Task: estimate the SCAN result for BaIn2O4 in #139.
Answer: CBM effective mass 0.31 mₑ

Task: estimate the EV93 result for C8H6I4 in P-1 (remark: doubtful).
Answer: CBM effective mass 5.94 mₑ